According to rVV10, CsRhS2 in R-3m has a calculated band-gap energy of 1.00 eV.
According to PBE0, HgLi₂SiS₂Se₂ in Ama2 has a calculated band-gap energy of 3.00 eV.
According to WC, Cr₂C in I4/mcm has a calculated band-gap energy of 0.00 eV.
According to HSE12s, AgLi2AcBi2 in P-3m1 (on the lattice of NaLi2AcBi2) has a calculated band-gap energy of 0.51 eV.
At the HISS level, FeNb₆Sb₂ in P6̄2m shows a calculated band-gap energy of 0.00 eV.
According to BEEF-vdW, TaV5Rh2 in P-4m2 (+2% biaxial strain in the (001) plane, other dimensions held) has a calculated band-gap energy of 0.00 eV.
According to DFT-r2SCAN, zincblende HgSe in F4̄3m ([001], [110] shear strain component = +4.5%) has a calculated band-gap energy of 0.00 eV. Experiment gives unstrained HgSe (F-43m) a band gap of 0.0 eV (zero-gap material).
At the MS2 level, CsGeO6Br in P312 (on the lattice of CsGeO6I) shows a calculated band-gap energy of 1.86 eV.
At the DD-RSH-CAM level, C₆H₄BrNO in P2₁ (at a pressure of 2 GPa) shows a calculated band-gap energy of 3.96 eV.
At the DFT-HSE06 level, AgK₂ in P6/mmm shows a calculated band-gap energy of 0.00 eV.
According to DFT-HSE06, SnMg₆SiNF in F4̄3m (uniaxial strain ∥ [111]: -0.8%) has a calculated band-gap energy of 0.00 eV.
According to DFT-HSE06, VTi₃O₈ in Immm (biaxially strained by +1.5% in the (100) plane) has a calculated band-gap energy of 2.24 eV.